Computed values

According to rev-vdW-DF2, GeSi$_4$C$_5$ (R3m) (pressure: 3 GPa) has an electronic density of states near the Fermi level (within about 0.2 eV) of 0.167 states/eV per atom. According to DFT-r2SCAN, FeCaPb$_2$O$_4$ (Pmmm) has an electronic density of states near the Fermi level (within about 0.2 eV) of 0.153 states/eV per atom, a spin polarization near the Fermi level of 4.45 % and a maximum local spin moment of 3.419 μ_B. According to DFT-PBEsol, B2 VRu (Pm-3m) has an electronic density of states near the Fermi level (within about 0.2 eV) of 1.534 states/eV per atom, an average v$_F$ of 3.141 10⁵ m/s, a G$_{Hill}$ of 88.78 GPa, a Young's modulus E in the Hill approximation of 240.9 GPa, a c$_{11}$ of 367.8 GPa and a c$_{12}$ of 237.2 GPa. According to PBE+D3(BJ), PtTaS$_4$ (P2/m) (pressure: 1 GPa) has an electronic density of states near the Fermi level (within about 0.2 eV) of 0.562 states/eV per atom. According to DFT-PBE, Nb$_3$Ta$_2$C$_5$ (P$\bar{6}$m2) has an electronic density of states near the Fermi level (within about 0.2 eV) of 0.779 states/eV per atom. According to PBE+D3(BJ), VGaGe$_2$ (R3m) (pressure: 1 GPa) has an electronic density of states near the Fermi level (within about 0.2 eV) of 0.694 states/eV per atom and an average v$_F$ of 4.344 10⁵ m/s. At the DFT-r2SCAN level, Cu$_3$Ni$_4$Co$_3$ (P3m1) (under biaxial strain of +2% in the (0001) plane, other dimensions fixed) shows an electronic density of states near the Fermi level (within about 0.2 eV) of 0.771 states/eV per atom, a spin polarization near the Fermi level of -59.69 %, a maximum local spin moment of 2.042 μ_B, an E$_{strain}$ of 13.25 meV/atom and an average in-plane stress (σ$_{xx}$ + σ$_{yy}$)/2 (tensile > 0) of 9.124 GPa. According to DFT (LDA), AuCu3-type In$_3$Sc (Pm$\bar{3}$m) has an electronic density of states near the Fermi level (within about 0.2 eV) of 0.479 states/eV per atom, a G$_{Hill}$ of 31.56 GPa, a Young's modulus E in the Hill approximation of 82.99 GPa, a c$_{11}$ of 118.4 GPa, a c$_{12}$ of 52.96 GPa and a c$_{44}$ of 30.81 GPa. According to DFT-PBEsol, WVC (Pmn2$_1$) (+1.6% axial strain in the [100] direction) has an electronic density of states near the Fermi level (within about 0.2 eV) of 0.512 states/eV per atom, an E$_{strain}$ of 3.736 meV/atom and a uniaxial stress σ (positive in tension) of 6.488 GPa. According to DFT-PBEsol, 3C-Ag (+3.6% axial strain in the [110] direction) (remark: doubtful: the differences between the cells may be largely numerical noise or rounding) has an electronic density of states near the Fermi level (within about 0.2 eV) of 0.281 states/eV per atom and an average v$_F$ of 13.80 10⁵ m/s. At the DFT-PBE level, NbTi$_2$N$_3$ (I4/mmm) shows an electronic density of states near the Fermi level (within about 0.2 eV) of 0.427 states/eV per atom. According to PBE+rVV10L, SnCuO$_2$ (P4mm) (remark: doubtful) has an electronic density of states near the Fermi level (within about 0.2 eV) of 0.395 states/eV per atom. At the DFT-r2SCAN level, NbTi$_3$Si$_2$Ge$_2$ (Pmmm) (pressure: 16 GPa) shows an electronic density of states near the Fermi level (within about 0.2 eV) of 0.516 states/eV per atom. At the rSCAN level, GaInNiLa (Cmmm) shows an electronic density of states near the Fermi level (within about 0.2 eV) of 0.668 states/eV per atom. At the DFT-PBEsol level, MnVAs2Br2 (Pm) (+1.5% shear strain between [010] and [001]) (remark: doubtful) shows an electronic density of states near the Fermi level (within about 0.2 eV) of 0.421 states/eV per atom and a spin polarization near the Fermi level of 7.59 %. At the DFT-PBE level, NbRuBa$_2$O$_6$ (P4/mmm) shows an electronic density of states near the Fermi level (within about 0.2 eV) of 0.258 states/eV per atom and a maximum local spin moment of 0.944 μ_B. According to vdW-DF-cx, MoZrCN (P3m1) (+2.25% shear, axes [11$\bar{2}$0] and [1$\bar{1}$00]) has an electronic density of states near the Fermi level (within about 0.2 eV) of 0.701 states/eV per atom, an average v$_F$ of 3.192 10⁵ m/s, an E$_{strain}$ of 2.744 meV/atom and a τ$_{shear}$ of 3.362 GPa. According to DFT (LDA), GaSe (P6$_3$/mmc) (NiAs-type before relaxation) has an electronic density of states near the Fermi level (within about 0.2 eV) of 0.277 states/eV per atom, an average v$_F$ of 8.532 10⁵ m/s and a relative energy vs. the P$\bar{6}$m2 polymorph of 154.1 meV/atom. According to RPBE, Pt$_3$W (I4/mmm) (biaxially strained by -2.25% in the (001) plane) has an electronic density of states near the Fermi level (within about 0.2 eV) of 0.602 states/eV per atom, an average v$_F$ of 4.947 10⁵ m/s, an E$_{strain}$ of 17.97 meV/atom and an average in-plane stress (σ$_{xx}$ + σ$_{yy}$)/2 (tensile > 0) of -9.096 GPa. According to DFT (LDA), niobium tungsten telluride (NbWTe₄) (No. 187) (+3.6% uniaxial strain along [1-100]) has an electronic density of states near the Fermi level (within about 0.2 eV) of 0.550 states/eV per atom. At the DFT-PBEsol level, Cr$_3$VB$_3$C (Amm2) (under biaxial strain of +1.6% in the (001) plane, other dimensions fixed) shows an electronic density of states near the Fermi level (within about 0.2 eV) of 0.688 states/eV per atom and an average in-plane stress (σ$_{xx}$ + σ$_{yy}$)/2 (tensile > 0) of 11.35 GPa. At the DFT (LDA) level, InGa2PBi2 (I-4m2) shows an electronic density of states near the Fermi level (within about 0.2 eV) of 0.167 states/eV per atom. According to optB88-vdW, VTaS$_5$ (I4mm) has an electronic density of states near the Fermi level (within about 0.2 eV) of 0.615 states/eV per atom. According to DFT-PBE, C40 TaGe$_2$ (biaxially strained by +1.5% in the (0001) plane) has an electronic density of states near the Fermi level (within about 0.2 eV) of 0.365 states/eV per atom. At the DFT (LDA) level, CuNiRu (P3m1) shows an electronic density of states near the Fermi level (within about 0.2 eV) of 1.200 states/eV per atom and an average v$_F$ of 2.954 10⁵ m/s. According to DFT-r2SCAN, Ni$_4$As$_3$Bi (Pmm2) (-0.5% axial strain in the [100] direction) has an electronic density of states near the Fermi level (within about 0.2 eV) of 0.569 states/eV per atom. At the TPSS level, GaAuSe$_2$ (P3m1) shows an electronic density of states near the Fermi level (within about 0.2 eV) of 0.229 states/eV per atom and an average v$_F$ of 3.725 10⁵ m/s. According to DFT-r2SCAN, body-centered cubic Al has an electronic density of states near the Fermi level (within about 0.2 eV) of 0.384 states/eV per atom and an average v$_F$ of 16.79 10⁵ m/s. At the revPBE level, SrAu2As2 (P4/nmm) shows an electronic density of states near the Fermi level (within about 0.2 eV) of 0.360 states/eV per atom. At the DFT-r2SCAN level, HfZr3C4 (P4/mmm) shows an electronic density of states near the Fermi level (within about 0.2 eV) of 0.124 states/eV per atom. At the r²SCAN+rVV10 level, Nb4ZrN5 (Immm) (on the lattice of Hf4ZrN5) shows an electronic density of states near the Fermi level (within about 0.2 eV) of 0.404 states/eV per atom. According to DFT-r2SCAN, InSb (P4/mmm) has an electronic density of states near the Fermi level (within about 0.2 eV) of 0.503 states/eV per atom and an average v$_F$ of 11.15 10⁵ m/s.